First-principles data

According to DFT (PBEsol), ZrRu (space group Cmcm) has a density of states within about 0.4 eV of the Fermi level of 0.592 states/eV per atom.